Ba2CuInS4 [No. 82]
functional: hybrid DFT (HSE06)
computed minimum direct band gap: 2.15 eV
computed E_g (with SOC): 2.15 eV
ρ: 4.62 g cm⁻³
formation energy ΔE_cp relative to the most competing phases: 102 meV/atom